When the (100) surface of Mg-Rh-Ni compound MgRh₂Ni (No. 119) (7.5 Å thick film) is calculated with DFT-LDA (remark: doubtful: it includes the strain energy of another functional's geometry), the surface energy is 2.09 J/m².

We ran hybrid DFT (HSE06) on a Mg_Pt center in platinum boride (Pt₂B) (No. 194) (sublattice concentration 1/16) and found that its substitution energy is -1.41 eV.

We ran hybrid DFT (HSE06) on the (112̄0) surface of titanium rhodium nitride (Ti₂RhN) (No. 166) (5.8 Å thick film) (remark: doubtful: it includes the strain energy of another functional's geometry) and found that its surface energy is 2.36 J/m².

When the (001) surface of orthorhombic MnCsO₄ (No. 62) (11.9 Å thick film) is calculated with hybrid DFT (HSE06), the electron affinity is 4.66 eV.

We ran HISS on a (001) film of HfCoAl2 (about 13 Å thick (on the ordered crystal's own axes), with Sn for the outermost Al) and found that its density of states within about 0.2 eV of the Fermi level is 0.435 states/eV per atom.

We ran SevenNet-l3i5 (machine-learned potential) on a B_O center in yttrium copper oxide (YCu₆O₈) (No. 225) (sublattice concentration 1/32) and found that its substitution energy is -1.33 eV.

When ZnCd₃S₃Te (No. 160) is calculated with PET-MAD-S 1.6 (machine-learned potential), the elastic constant C44 is 16.35 GPa, the Poisson's ratio (Hill average) is 0.351, the longitudinal speed of sound in a polycrystal is 4.015 km/s, the transverse speed of sound in a polycrystal is 1.923 km/s and the elastic Debye temperature is 217.4 K.

When the (100) surface of ordered GaAs₀.₅Sb₀.₅ (No. 31) (8.3 Å thick film) is calculated with hybrid DFT (HSE06), the surface energy is 0.54 J/m².